Crystal  Symmetry  Theory  Remark  Energy relative to the composition-weighted average of BaYAgSSe$_{2}$ and BaYAgSTe$_{2}$ in their Cmcm forms [meV per atom]
AgYBaSTeSe  Cmc2$_{1}$  optB86b-vdW  doubtful: it includes the strain energy of another functional's geometry  6.608